Simulation summary

We ran PBE+D3(BJ) on an atomically thin sheet of SSe₅Sn₃ in R3, no. 146 (1 layer) and found that its cleavage energy is 0.35 J/m².

We ran PBE+D3(BJ) on the (11-20) surface of GaAlO3 in R-3 (9.9 Å film) (remark: doubtful: it includes the strain energy of another functional's geometry) and found that its surface energy is 1.99 J/m².

We ran PET-OMat-S (machine-learned potential) on MgSnAs₂ (magnesium tin arsenide) in R3m, no. 160 and found that its shear modulus (Hill average) is 17.60 GPa, its Young's modulus (Hill average) is 46.33 GPa, its elastic constant C11 is 73.22 GPa, its elastic constant C12 is 37.32 GPa, its elastic constant C13 is 22.65 GPa and its elastic constant C33 is 69.01 GPa.

When the (100) CNbTaTe surface in Imm2, no. 44 (6.4 Å film) is calculated with PET-MAD-S 1.6 (machine-learned potential), the surface energy is 0.95 J/m².

When C substituting for Ge (site 4 of 4) in SiGe in P1 (1 in 16) is calculated with DFT (PBEsol), the lattice constant a is 3.873 Å, the lattice constant b is 6.702 Å, the lattice constant c is 6.712 Å, the mean distance from the doped site to its 4 nearest neighbours is 2.012 Å and the change in volume per atom is -4.214 %.

We ran DFT-LDA on an atomically thin sheet of HfS₅SeSn₂ and found that its ionization potential is 6.28 eV.

We ran MACE-MPA-0 (machine-learned potential) on InAlO₃ (indium aluminum oxide) in R3m, no. 160 (remark: without LO-TO splitting) and found that its highest zone-center phonon frequency is 620 cm⁻¹.

We ran RPBE on ScIn₂Al₃N₆ (scandium indium aluminum nitride) in P3m1, no. 156 (remark: doubtful: it includes the strain energy of another functional's geometry) and found that its formation energy is -0.69 eV per atom.